DFT results

According to HSEsol, cubic CeHf3O8 (Pm-3m, No. 221) has a calculated E_g of 3.91 eV.
At the GGA-PBE level, the (110) surface of CrFe2Al (Fm-3m) (7.9 Å film) (remark: doubtful: it includes the strain energy of another functional's geometry) shows a specific surface energy of 2.42 J/m^2.
According to PW91, rhombohedral InCu3O2 (R-3m, No. 166) has a density of states N(E) averaged over approximately E_F ± 0.4 eV of 0.107 states/eV per atom.
According to MACE-MPA-0 (machine-learned potential), Hf incorporated on the Nb sublattice (Hf_Nb) in A15 Nb3Ga (Pm-3n, No. 223) (1 out of 24) has a substitution energy E_sub of -0.08 eV.
According to MACE-MPA-0+D3(BJ) (machine-learned potential), the (11-20) surface of InGaZnO4 (R3m) (8.2 Å film) has a specific surface energy of 1.31 J/m^2.
According to PET-OMat-S (machine-learned potential), rhombohedral Co5Pd2 (R-3m, No. 166) has a stiffness matrix element C44 of 72.70 GPa and a Poisson's ratio ν_H in the Hill approximation of 0.297.
At the GGA-PBEsol level, Pb incorporated on the In sublattice (Pb_In) in monoclinic Sc2InN3 (C2/m, No. 12) (doped with 25% lead) shows a lattice constant a of 10.67 Å, a b of 3.238 Å, a c-axis length of 9.140 Å, an average bond length at the dopant site (6 nearest neighbors) of 2.410 Å and a volume change per atom of 2.272 %.
According to GGA-PBEsol, a (0001) film of Co (about 10 Å thick, with Al for the outermost Co) has a calculated E_g of 0.00 eV.
At the GGA-PBEsol level, Pb incorporated on the Pt sublattice (Pb_Pt) in L10 PtPd (P4/mmm, No. 123) (-0.5% equibiaxial strain parallel to (001), Pb doping level 25%) shows a lattice constant a of 2.738 Å, a c-axis length of 4.095 Å, an average bond length at the dopant site (12 nearest neighbors) of 2.791 Å and a volume change per atom of 4.550 %.
According to GGA-PBE, epsilon-Ti2N (P42/mnm, No. 136) has a density of states N(E) averaged over approximately E_F ± 0.2 eV of 0.473 states/eV per atom.
According to r²SCAN, a (101) film of CaCo2As2 (about 11 Å thick (on the ordered crystal's own axes), with Sb for the outermost As) has a density of states N(E) averaged over approximately E_F ± 0.2 eV of 0.573 states/eV per atom, a spin polarization P close to the Fermi level of 16.23 % and a maximum spin magnetic moment on a single atom of 1.039 Bohr magnetons.
According to GGA-PBEsol, a neutral Pb-site vacancy (V_Pb) (next to 3 Se and 3 Te) in trigonal Pb3SeTe2 (P-3m1, No. 164) (relative to the pure elements, supercell of 24 atoms) (remark: doubtful: it includes the strain energy of another functional's geometry) has a formation enthalpy of 2.28 eV.
According to PET-OMAD-S (machine-learned potential), trigonal ordered Cd0.5Hg0.5S0.5Se0.5 (P3m1, No. 156) has a volume per atom of 26.7 A^3/atom.
At the PET-OMat-S (machine-learned potential) level, an isolated sheet of monoclinic ordered Sn0.5Ge0.5SSe (P2/m, No. 10) (layer count 1) (remark: doubtful: it includes the strain energy of another functional's geometry) shows a heat of formation of -0.23 eV/atom.
At the RPBE level, orthorhombic RhIrO4 (Cmmm, No. 65) shows a density of states N(E) averaged over approximately E_F ± 0.4 eV of 0.518 states/eV per atom.
At the GGA-PBEsol level, tetragonal WGeSi (I4mm, No. 107) shows a volume per atom of 14.1 A^3/atom.
At the LDA level, a neutral S-site vacancy (V_S) in hexagonal ordered In0.5Ga0.5S0.5Se0.5 (P-6m2, No. 187) (relative to the pure elements, supercell of 32 atoms) (remark: doubtful: it includes the strain energy of another functional's geometry) shows a formation enthalpy of 2.43 eV.
At the GGA-PBEsol level, Ge substituting for As in EuMnCoAs2 (I-4m2) (25% Ge) shows a total spin moment per cell of 13.11 Bohr magnetons and a maximum spin magnetic moment on a single atom of 6.641 Bohr magnetons.
At the HSE06@PBE level, the (010) face of monoclinic CsGeBr2Cl (Cm, No. 8) (8.0-Å-thick slab) shows an ionization energy of 6.45 eV.
At the HSE06@PBE level, the (110) face of tetragonal BaWO4 (I41/amd, No. 141) (11.3-Å-thick slab) shows a calculated E_g of 6.02 eV.
According to vdW-DF-C09, monoclinic ordered Bi2Se1.5S1.5 (P2/m, No. 10) has a hole effective mass (harmonic mean over directions) of 0.167 m0 and an alloy formation enthalpy from the R-3m parent compounds Bi2Se3 and Bi2S3 of 8.274 meV/atom.
According to GGA-PBE, orthorhombic ordered ZrSi0.5Ge0.5 (Pmmm, No. 47) has a density of states N(E) averaged over approximately E_F ± 0.4 eV of 0.492 states/eV per atom.
At the r²SCAN level, trigonal ordered Sn0.25Si0.5Ge0.25 (P3m1, No. 156) shows a volume per atom of 24.2 A^3/atom.
According to MACE-MPA-0 (machine-learned potential), Hf incorporated on the Ti sublattice (Hf_Ti) in rhombohedral ordered Zr0.5Ti0.5N (R-3m, No. 166) (1 out of 7) has a substitution energy E_sub of -0.33 eV.
At the GGA-PBE level, Hf2Mo2C3 (R3m) shows a lattice constant a of 3.217 Å and a c-axis length of 29.93 Å.
At the GGA-PBEsol level, NiAgIn (P3m1) (remark: without LO-TO splitting) shows a maximum zone-center phonon frequency (no LO-TO splitting) of 190 1/cm.
According to LDA, the (11-20) face of rhombohedral ordered Sn0.25Si0.25Ge0.5 (R3m, No. 160) (film thickness: 6.3 Å, termination: H) (remark: doubtful: it includes the strain energy of another functional's geometry) has a γ (relative to bulk and molecular H2) of 0.112 J/m^2.
At the GGA-PBEsol level, the neutral Bi self-interstitial (Bi_i) in NiAs-type PtBi (supercell of 32 atoms) shows a density of states N(E) averaged over approximately E_F ± 0.4 eV of 0.476 states/eV per atom.
According to Stillinger-Weber (force field), rhombohedral ordered ZnS0.5Te0.5 (R3m, No. 160) has a volume per atom of 24.3 A^3/atom.
At the LDA level, the (0001) face of rhombohedral Ag3AuS2 (R32, No. 155) (11.0-Å-thick slab) shows an ionization energy of 5.86 eV.
According to PET-OMAD-S (machine-learned potential), Mg incorporated on the Li sublattice (Mg_Li) in hexagonal Li3Ag (P63/mmc, No. 194) (1 out of 18) has a substitution energy E_sub of -0.08 eV.
At the LDA level, the (11-20) face of α-NiS (P63/mmc, No. 194) (6.8-Å-thick slab) shows a specific surface energy of 0.75 J/m^2.